formula	space group	theory	result
Nb4VGa3	I4/mcm	r2SCAN	orbital-resolved DOS at E_F for Nb 4d (eV⁻¹ per Nb atom) 0.75; orbital-resolved DOS at E_F for V 3d (eV⁻¹ per V atom) 0.80; orbital-resolved DOS at E_F for Ga 4s (eV⁻¹ per Ga atom) 0.012; orbital-resolved DOS at E_F for Ga 4p (eV⁻¹ per Ga atom) 0.12
Zr4PdC2	Cmcm	r2SCAN	orbital-resolved DOS at E_F for Zr 4d (eV⁻¹ per Zr atom) 0.64; orbital-resolved DOS at E_F for Pd 4d (eV⁻¹ per Pd atom) 0.21; orbital-resolved DOS at E_F for C 2p (eV⁻¹ per C atom) 0.11
Ca2AuIn7	P-4m2	r2SCAN	orbital-resolved DOS at E_F for Ca 3d (eV⁻¹ per Ca atom) 0.16; orbital-resolved DOS at E_F for Au 5d (eV⁻¹ per Au atom) 0.057; orbital-resolved DOS at E_F for In 5s (eV⁻¹ per In atom) 0.047; orbital-resolved DOS at E_F for In 5p (eV⁻¹ per In atom) 0.17
U2Fe12P7	P-6	r2SCAN	orbital-resolved DOS at E_F for U 6d (eV⁻¹ per U atom) 0.093; orbital-resolved DOS at E_F for U 5f (eV⁻¹ per U atom) 1.04; orbital-resolved DOS at E_F for Fe 3d (eV⁻¹ per Fe atom) 0.34; orbital-resolved DOS at E_F for P 3p (eV⁻¹ per P atom) 0.031
LiSr2InGe2	Pnma	r2SCAN	orbital-resolved DOS at E_F for Sr 4d (eV⁻¹ per Sr atom) 0.006; orbital-resolved DOS at E_F for In 5s (eV⁻¹ per In atom) 0.004; orbital-resolved DOS at E_F for In 5p (eV⁻¹ per In atom) 0.004; orbital-resolved DOS at E_F for Ge 4s (eV⁻¹ per Ge atom) 0.001; orbital-resolved DOS at E_F for Ge 4p (eV⁻¹ per Ge atom) 0.012
BiRhSbO6	P-31c	r2SCAN	orbital-resolved DOS at E_F for Bi 6s (eV⁻¹ per Bi atom) 0.086; orbital-resolved DOS at E_F for Bi 6p (eV⁻¹ per Bi atom) 0.046; orbital-resolved DOS at E_F for Rh 4d (eV⁻¹ per Rh atom) 2.27; orbital-resolved DOS at E_F for Sb 5s (eV⁻¹ per Sb atom) 0.022; orbital-resolved DOS at E_F for Sb 5p (eV⁻¹ per Sb atom) 0.028; orbital-resolved DOS at E_F for O 2p (eV⁻¹ per O atom) 0.33
MgAu2	Cmcm	r2SCAN	orbital-resolved DOS at E_F for Au 5d (eV⁻¹ per Au atom) 0.056
ZrZn2Si	P4/mmm	r2SCAN	orbital-resolved DOS at E_F for Zr 4d (eV⁻¹ per Zr atom) 0.54; orbital-resolved DOS at E_F for Zn 3d (eV⁻¹ per Zn atom) 0.009; orbital-resolved DOS at E_F for Si 3p (eV⁻¹ per Si atom) 0.13
Ca2MgAu7	P-4m2	r2SCAN	orbital-resolved DOS at E_F for Ca 3d (eV⁻¹ per Ca atom) 0.33; orbital-resolved DOS at E_F for Au 5d (eV⁻¹ per Au atom) 0.066
SrCa4Al5Sn	P-6m2	r2SCAN	orbital-resolved DOS at E_F for Sr 4d (eV⁻¹ per Sr atom) 0.24; orbital-resolved DOS at E_F for Ca 3d (eV⁻¹ per Ca atom) 0.31; orbital-resolved DOS at E_F for Al 3p (eV⁻¹ per Al atom) 0.33; orbital-resolved DOS at E_F for Sn 5s (eV⁻¹ per Sn atom) 0.017; orbital-resolved DOS at E_F for Sn 5p (eV⁻¹ per Sn atom) 0.45
NbCo4Ag	F-43m	r2SCAN	orbital-resolved DOS at E_F for Nb 4d (eV⁻¹ per Nb atom) 0.53; orbital-resolved DOS at E_F for Co 3d (eV⁻¹ per Co atom) 1.24; orbital-resolved DOS at E_F for Ag 4d (eV⁻¹ per Ag atom) 0.083
Sr2LaFe2O7	I4/mmm	r2SCAN+U	orbital-resolved DOS at E_F for Sr 4d (eV⁻¹ per Sr atom) 0.004; orbital-resolved DOS at E_F for La 5d (eV⁻¹ per La atom) 0.001; orbital-resolved DOS at E_F for La 4f (eV⁻¹ per La atom) 0.002; orbital-resolved DOS at E_F for Fe 3d (eV⁻¹ per Fe atom) 0.11; orbital-resolved DOS at E_F for O 2p (eV⁻¹ per O atom) 0.093